DFT results

r2SCAN ΔSCF on r2SCAN+rVV10 geometries gives a surface Zr atom (bonded to 8 O; 1.9 Å below the adsorbate-free surface's top heavy atom) beside intact adsorbed CF3COOH on hydroxylated monoclinic ZrO2(-111) surface (4.5 bridging OH/nm²) (areal coverage of 0.75 per square nanometer) (remark: its lab check passed, but had no case like this; at best metastable, as a reacted form is lower; a bond of the surface opens; less sure for a transition metal in a compound) a Zr 3d5/2 binding energy shift relative to the substrate peak of 0.21 eV, an initial-state contribution to the Zr 3d5/2 core-level shift relative to the substrate peak of 0.15 eV and a final-state (screening) contribution to the Zr 3d5/2 binding energy shift from the substrate line of 0.06 eV.